Calculated properties

crystal, space group, case, functional, result
MnCo, Pmma, -, v2-sregTM, mean density of states in a window of roughly ±0.2 eV centred on EF 0.890 states/eV per atom; average Fermi velocity 2.968 10⁵ m/s
cubic perovskite SrFeO3, -, "zirconium on the strontium site, dopant: Zr, 25%", DFT-r2SCAN, mean density of states in a window of roughly ±0.4 eV centred on EF 0.179 states/eV per atom; DOS spin polarization near EF 38.79 %; net spin magnetization integrated over the cell 17.98 μ_B; highest spin magnetic moment among all atomic sites 3.663 μ_B